We ran GGA-PBEsol on the (1 1 0) face of Sc$_4$CoCu$_3$ (No. 123) (film thickness 8.9 Å) and found that its workfunction is 3.6 eV.
We ran r²SCAN on a (10$\bar{1}$0) slab of Ti$_2$ZnN (thickness ≈ 13 Å, Zr substituted for the outermost Ti) and found that its workfunction is 3.8 eV.
We ran GGA-PBEsol on the (1 1 0) face of Sc$_4$PS$_4$ (No. 87) (film thickness 11.5 Å) and found that its workfunction is 3.8 eV.
When the (1 0 0) face of Ru$_2$Rh$_3$Pt$_4$ (No. 12) (film thickness 21.8 Å) is calculated with HSE, the workfunction is 5.0 eV.